Calculated properties

With anisotropic Eliashberg theory in r2SCAN, we obtain for Pt₃LaSi (space group P4mm) a r2SCAN superconducting critical temperature from the anisotropic Eliashberg equations of 1.7 K. In experiments on it, the superconducting temperature is 0.6 K.